Simulation summary

| Crystal | Symmetry | Theory | Remark | Formation energy from the elements [eV atom⁻¹] |
|---|---|---|---|---|
| Ti3Co2NiSi3 | P3m1 | BEEF-vdW | - | -0.42 |
| Co$_3$Ag$_2$Cu$_2$ | C2/m | SOGGA | doubtful: it includes the strain energy of another functional's geometry | 0.20 |
| Rb$_2$TeAt$_6$ | I4/m | HSE06 | - | -1.08 |
| LaRuAuGa$_2$ | P4/nmm | PBEsol | - | -0.51 |